Computed values

DFT-r2SCAN predicts that Rb2NbOCl5 in Pc has a ΔEf of -2.10 eV/atom.

r²SCAN+rVV10 predicts that KSbO2 in C2/c has a ΔEf of -1.70 eV/atom.

DFT-r2SCAN predicts that RaAu in Pm-3m, cubic has a ΔEf of -0.66 eV/atom.

r²SCAN+rVV10 gives K2NaGaP2 in Ibam, orthorhombic a ΔEf of -0.60 eV/atom.

DFT-r2SCAN predicts that KSbP2S6 in Pc, monoclinic has a ΔEf of -0.57 eV/atom.

DFT-r2SCAN gives SrPdGe3 in I4mm a ΔEf of -0.56 eV/atom.

Measurements on PbClF (P4/nmm) find a formation enthalpy of -534.7 kJ/mol, or -1.847 eV/atom (298 K). DFT-HSE06 predicts that PbClF in P-62m has a ΔEf of -1.75 eV/atom.

r²SCAN+D4 predicts that SiICl in P21/m has a ΔEf of -0.74 eV/atom.

r²SCAN+rVV10 gives La2PtI2 in P-3m1, trigonal a ΔEf of -1.49 eV/atom.

DFT-r2SCAN predicts that H3AsO3 in R-3, rhombohedral has a ΔEf of -1.08 eV/atom.

DFT-r2SCAN gives ScNbO4 in Pnc2, orthorhombic a ΔEf of -3.35 eV/atom.

DFT-r2SCAN predicts that RaSrHg in I4mm, tetragonal has a ΔEf of -0.37 eV/atom.

DFT-r2SCAN gives rock-salt ZrH a ΔEf of -0.36 eV/atom.

DFT-PBEsol predicts that Ac2AsTe in P63/mmc has a ΔEf of -1.52 eV/atom.

r²SCAN+rVV10 predicts that SbSeBr in F-43m, cubic has a ΔEf of -0.45 eV/atom.

LAK gives RaSrSi in Pnma, orthorhombic a ΔEf of -0.30 eV/atom.

DFT-HSE06 gives Mg2TiS4 in Cmm2 a ΔEf of -1.51 eV/atom.

DFT-r2SCAN gives SrTaN2 in P6_3/mmc, hexagonal a ΔEf of -1.11 eV/atom.

r²SCAN+D4 predicts that Hg2SCN in Cm, monoclinic has a ΔEf of 0.24 eV/atom.

DFT-r2SCAN predicts that MoRe2B4C in P3m1, trigonal has a ΔEf of -0.34 eV/atom.

DFT-r2SCAN gives HfZrCu in Ima2, orthorhombic a ΔEf of -0.10 eV/atom.

DFT-r2SCAN predicts that LuB6 in Pm-3m, cubic has a ΔEf of -0.34 eV/atom.

DFT-r2SCAN gives NaBa3Ge4 in Pmm2, orthorhombic a ΔEf of -0.58 eV/atom.

r²SCAN+D4 gives Si2SeCl2 in Cmcm, orthorhombic a ΔEf of -0.82 eV/atom.